First-principles data

Calculations on monoclinic CrWNbN<sub>3</sub> [Cm] with PBEsol yield a lattice parameter a of 5.015 Å, a lattice parameter b of 2.862 Å and a lattice parameter c of 8.344 Å.
Calculations on Ti replacing Np in Th3P4-type Np<sub>3</sub>As<sub>4</sub> (doped with 16.7% titanium) with PBEsol yield a lattice parameter a of 8.251 Å, a mean dopant–neighbour distance over the 8 closest atoms of 2.760 Å and a relative change in volume per atom of -3.646 %.
With r2SCAN, we obtain for Ga replacing In in hexagonal InHf<sub>3</sub>N<sub>2</sub> [P6<sub>3</sub>/mmc] (1 of 6 replaced) a lattice parameter a of 3.197 Å, a lattice parameter c of 20.12 Å, a mean dopant–neighbour distance over the 12 closest atoms of 3.096 Å and a relative change in volume per atom of -0.935 %.
Calculations on Pt replacing Ir in rutile-type iridium(IV) oxide (1 of 8 replaced) with r2SCAN yield a lattice parameter a of 4.495 Å, a lattice parameter c of 3.162 Å, a mean dopant–neighbour distance over the 6 closest atoms of 1.999 Å and a relative change in volume per atom of 0.343 %.
With HSE06, we obtain for rhombohedral ordered Hg<sub>0.25</sub>Zn<sub>0.75</sub>S<sub>0.625</sub>Se<sub>0.375</sub> [R3m] a lattice parameter a of 3.981 Å and a lattice parameter c of 78.88 Å.
With r2SCAN, we obtain for La replacing Sr (site 2 of 2) in trigonal Al<sub>2</sub>NbSr<sub>3</sub>O<sub>9</sub> [P-3m1] (doped with 16.7% lanthanum) a lattice parameter a of 5.456 Å, a lattice parameter c of 6.716 Å, a mean dopant–neighbour distance over the 12 closest atoms of 2.716 Å and a relative change in volume per atom of 0.003 %.
With r2SCAN, we obtain for Ga replacing In (8-fold site) in monoclinic In<sub>3</sub>Zn<sub>8</sub>La<sub>3</sub> [C2/m] (1 of 6 replaced) a lattice parameter a of 14.25 Å, a lattice parameter b of 9.698 Å, a lattice parameter c of 4.489 Å, a mean dopant–neighbour distance over the 2 closest atoms of 2.546 Å and a relative change in volume per atom of -1.229 %.
Calculations on tetragonal Al<sub>8</sub>CuCoRu<sub>6</sub> [P4/mmm] with r2SCAN yield a lattice parameter a of 4.184 Å and a lattice parameter c of 11.89 Å.
Calculations on Se replacing Br in trigonal CsGeBiBr<sub>6</sub> [P312] (1 of 18 replaced) with PBEsol yield a lattice parameter a of 7.222 Å, a lattice parameter c of 7.997 Å, a mean dopant–neighbour distance over the 2 closest atoms of 2.562 Å and a relative change in volume per atom of -1.336 %.
Calculations on Mo replacing As (6-fold site) in monoclinic diarsenic tritelluride (doped with 25% molybdenum) with r²SCAN+rVV10 yield a lattice parameter a of 14.50 Å, a lattice parameter b of 3.800 Å, a lattice parameter c of 10.12 Å, a mean dopant–neighbour distance over the 6 closest atoms of 2.746 Å and a relative change in volume per atom of -5.532 %.
Calculations on tetragonal NaCsSb [I4/mmm] with r2SCAN yield a lattice parameter a of 5.526 Å, a lattice parameter c of 16.58 Å, a mass density of 3.643 g/cc, an average nearest-neighbour interatomic distance of 3.312 Å and a shortest interatomic distance d<sub>min</sub> of 3.037 Å.
With r2SCAN, we obtain for Al substituting for Zn in RhPt2Zn4 [I4/mmm] (25% Al) a lattice parameter a of 5.723 Å, a lattice parameter c of 6.527 Å, a mean dopant–neighbour distance over the 12 closest atoms of 2.793 Å and a relative change in volume per atom of 0.273 %.
With r2SCAN, we obtain for Cu replacing Ni (next to 6 Ir, 2 Ni and 4 Zr) in orthorhombic Ni<sub>3</sub>Ir<sub>3</sub>Zr<sub>2</sub> [Pmmm] (1 of 12 replaced) a lattice parameter a of 3.879 Å, a lattice parameter b of 3.898 Å, a lattice parameter c of 7.586 Å, a mean dopant–neighbour distance over the 12 closest atoms of 2.741 Å and a relative change in volume per atom of 0.285 %.
Calculations on monoclinic Ga<sub>11</sub>SiP<sub>4</sub>As<sub>6</sub>Sb<sub>2</sub> [Cm] with r2SCAN yield a lattice parameter a of 13.90 Å, a lattice parameter b of 8.076 Å and a lattice parameter c of 11.93 Å.
With r2SCAN, we obtain for Cu substituting for Nb in Ca2Nb2O7 [Fd-3m] (1 in 8) a lattice parameter a of 10.37 Å, a mean dopant–neighbour distance over the 6 closest atoms of 1.920 Å and a relative change in volume per atom of -1.924 %.
With r2SCAN, we obtain for monoclinic TiHf<sub>2</sub>N<sub>3</sub> [P2<sub>1</sub>/m] a lattice parameter a of 5.443 Å, a lattice parameter b of 3.151 Å, a lattice parameter c of 7.681 Å, a mass density of 11.27 g/cc, an average nearest-neighbour interatomic distance of 2.189 Å and a β (conventional cell) of 90.17 deg.
Calculations on In substituting for Hg in Li2HgBr4 [P-42m] (1 in 4) with r2SCAN yield a lattice parameter a of 5.923 Å, a lattice parameter c of 5.898 Å, a mean dopant–neighbour distance over the 4 closest atoms of 2.767 Å and a relative change in volume per atom of 1.348 %.
Calculations on orthorhombic CoAgF<sub>4</sub> [Cmmm] with r2SCAN (remark: not the ground state) yield a lattice parameter a of 7.282 Å, a lattice parameter b of 7.298 Å and a lattice parameter c of 3.101 Å.
Calculations on MgAg6Al [P4/mmm] with r2SCAN yield a lattice parameter a of 5.728 Å and a lattice parameter c of 4.155 Å.
Calculations on monoclinic SnNi<sub>2</sub>Y<sub>2</sub> [P2/m] with r2SCAN yield a lattice parameter a of 3.907 Å, a lattice parameter b of 3.732 Å, a lattice parameter c of 7.200 Å, a mass density of 6.800 g/cc, an average nearest-neighbour interatomic distance of 2.653 Å and a mean bond length at the Ni site for 9-fold coordination of 2.761 Å.
Calculations on triclinic Y<sub>6</sub>As<sub>2</sub>PTe<sub>3</sub> [P-1] with r2SCAN yield a lattice parameter a of 4.175 Å, a lattice parameter b of 8.547 Å and a lattice parameter c of 9.514 Å.
With r2SCAN, we obtain for orthorhombic CuAgSr<sub>2</sub>As<sub>2</sub> [Amm2] a lattice parameter a of 8.471 Å, a lattice parameter b of 4.409 Å, a lattice parameter c of 7.635 Å, a mass density of 5.782 g/cc, an average nearest-neighbour interatomic distance of 2.795 Å and a mean bond length at the As site for 3-fold coordination of 2.545 Å.
With r2SCAN, we obtain for Co substituting for Cu in Nb4Cu3 [Cmmm] (1 in 12) a lattice parameter a of 4.947 Å, a lattice parameter b of 8.543 Å, a lattice parameter c of 5.012 Å, a mean dopant–neighbour distance over the 4 closest atoms of 2.462 Å and a relative change in volume per atom of -0.446 %.
With r²SCAN+rVV10, we obtain for Ta replacing Nb in trigonal MoNbSeTe<sub>3</sub> [P3m1] (1 of 4 replaced) a lattice parameter a of 3.561 Å, a lattice parameter c of 13.86 Å, a mean dopant–neighbour distance over the 6 closest atoms of 2.694 Å and a relative change in volume per atom of -0.009 %.
With r2SCAN, we obtain for Mn replacing Co in trigonal AlCo<sub>2</sub>Si<sub>2</sub> [P-3m1] (1 of 12 replaced) a lattice parameter a of 3.898 Å, a lattice parameter c of 4.598 Å, a mean dopant–neighbour distance over the 11 closest atoms of 2.457 Å and a relative change in volume per atom of 0.592 %.
With r2SCAN, we obtain for triclinic BiPd<sub>8</sub>Pt<sub>2</sub> [P-1] a lattice parameter a of 3.996 Å, a lattice parameter b of 6.208 Å and a lattice parameter c of 7.459 Å.
With r2SCAN, we obtain for La substituting for Y (site 1 of 2) in YPtAs [P63/mmc] (1 in 12) a lattice parameter a of 4.276 Å, a lattice parameter c of 15.45 Å, a mean dopant–neighbour distance over the 12 closest atoms of 3.186 Å and a relative change in volume per atom of 0.953 %.
With r2SCAN, we obtain for Ge substituting for Si in Pd4SiP [Fddd] (1 in 4) a lattice parameter a of 7.993 Å, a lattice parameter b of 8.024 Å, a lattice parameter c of 11.61 Å, a mean dopant–neighbour distance over the 8 closest atoms of 2.525 Å and a relative change in volume per atom of 0.922 %.
Calculations on BaCuBiAs [P4/nmm] with r2SCAN yield a lattice parameter a of 4.404 Å and a lattice parameter c of 11.46 Å.
Calculations on Be replacing As in monoclinic Sb<sub>2</sub>AsS<sub>2</sub> [C2/m] (1 of 6 replaced) with r²SCAN+D3(BJ) yield a lattice parameter a of 10.82 Å, a lattice parameter b of 3.959 Å, a lattice parameter c of 12.36 Å, a mean dopant–neighbour distance over the 3 closest atoms of 2.350 Å and a relative change in volume per atom of -0.829 %.
Calculations on ScTiSi [P4/nmm] with r2SCAN yield a lattice parameter a of 3.892 Å and a lattice parameter c of 7.207 Å.
With PBEsol, we obtain for Cd replacing Ga (site 3 of 3) in orthorhombic Ga<sub>5</sub>InP<sub>6</sub> [Pmm2] (1 of 10 replaced) a lattice parameter a of 3.912 Å, a lattice parameter b of 11.82 Å, a lattice parameter c of 5.508 Å, a mean dopant–neighbour distance over the 4 closest atoms of 2.492 Å and a relative change in volume per atom of 1.686 %.